DFT results

Within PET-OMAD-S (machine-learned potential), a (10-10) slab of MoB₂ (molybdenum diboride) (space group P6₃/mmc, hexagonal) (10.1 Å film) is found to have a surface energy σ of 3.09 J m⁻².
The (11-20) surface of SnCdTe2 (space group R-3m) (8.7 Å film) was studied in DFT (PBEsol), where its surface energy σ equals 0.32 J m⁻².
A (001) slab of rock-salt scandium nitride (13.5 Å film) was studied in DFT (PBEsol), where its surface energy σ equals 1.46 J m⁻².
A (110) slab of MgZrRuGa (space group F-43m, cubic) (9.1 Å film) was studied in DFT (PBE) (remark: doubtful: it includes the strain energy of another functional's geometry), where its surface energy σ equals 1.35 J m⁻².